Simulation summary

When lithium sodalite (Li4Al3Si3O12Cl) is calculated with HSE06, on the structure from r2SCAN+rVV10, of the electrons alone, at long wavelengths, the refractive index in HSE06 is 1.524 and the birefringence in HSE06 is 0.000.

When Rb3V5O14 (P31m, #157) is calculated with hybrid DFT (HSE06), the calculated band gap is 3.51 eV.

When EuPt3B (P4mm, #99) is calculated with DFT (r2SCAN), the largest atomic moment is 6.53 μB, the magnetisation is 0.00 T, the size of the spin polarisation at Fermi level is 0.0 % and the lead of parallel spins over the best other order is -12 meV per magnetic atom.

When BaS3 (P-421m) is calculated with DFT (r2SCAN), the magnetic moment is 0.00 μB per atom.

When ZrTiN2 (R-3m) is calculated with DFT-PBEsol, the mean linear thermal expansion at 300 K in the full quasi-harmonic approximation by PBEsol is 7.4 10⁻⁶/K and the share of the other modes' expansion at 300 K that stiffening modes cancel, by PBEsol is 0.0 %.

When InTeI (P3m1, #156) is calculated with an optimally tuned hybrid with spin-orbit coupling, the calculated band gap is 2.17 eV.

We ran DFT (r2SCAN) on Pd3In (Pm-3m, #221) and found that its density is 11.27 g/cm³, its cohesive energy is 4.15 eV/atom and its states at Fermi level is 0.751 per eV per atom.

When ordered K0.5Na0.5H (P63/mmc, #194) is calculated with r2SCAN+rVV10, the density is 1.52 g/cm³ and the cohesive energy is 1.95 eV/atom.

When LiSc(CN2)2 (C2/m) is calculated with hybrid DFT (HSE06), the magnetic moment is 0.00 μB per atom.

We ran DFT (r2SCAN) on Rb2LuInF6 (I4/m, #87) and found that its electronic permittivity by r2SCAN is 2.53.

We ran DFT (r2SCAN) on La2NiN2 (I4/mmm) and found that its volume is 17.0 Å³ per atom.

When CsGaI4 (I-4, #82) is calculated with DFT-PBEsol, the formation energy is -0.88 eV per atom.